{"compound": "TaPd₂(100) surface", "space_group": "Immm", "system": "7.1 Å thick layer", "method": "HISS+SOC", "calculated band gap [eV]": 0.00}
{"compound": "Cu₂ZrS₃", "space_group": "P2₁/m", "system": "2D slab, layer count 3", "method": "LDA", "calculated band gap [eV]": 0.60}